{"formula": "Nb-substituted hexagonal MoSi2(10-11) (one Mo site, 1.7 Å below the Si-terminated surface)", "xc": "rev-vdW-DF2", "Nb height above the topmost atoms of the clean surface [Å]": -1.54, "Nb displacement from the ideal lattice site [Å]": 0.13, "distance between Nb and the closest Si atom [Å]": 2.61, "QTAIM charge of Nb [e]": 0.81, "max. host atom displacement [Å]": 0.10}
{"formula": "Nb substituting for one Ir atom at a depth of 0.8 Å in Si-terminated IrSi(011)", "case": "indexed with b < a < c", "xc": "rev-vdW-DF2", "Nb height above the topmost atoms of the clean surface [Å]": -0.70, "Nb displacement from the ideal lattice site [Å]": 0.28, "distance between Nb and the closest Si atom [Å]": 2.55, "distance between Nb and the closest Ir atom [Å]": 2.65, "QTAIM charge of Nb [e]": 1.15, "max. host atom displacement [Å]": 0.38}